Computed values

a mean-field microkinetic model on RPBE//rev-vdW-DF2 (worse than guessing on published processes) gives thermal (plasma-free) ALD of W on W(110), WOCl$_4$ + Si$_2$H$_6$ chemistry (doses: 10 Pa for 2 s then 100 Pa for 10 s, with 5 s purges) (remark: this model missed its lab check; some by-products' volatility is assumed; no growth of W, with solid SiO2 favoured; that may be false, as this functional puts deposition too far uphill) a net GPC (W, 100 °C) of 0.00 atoms/nm².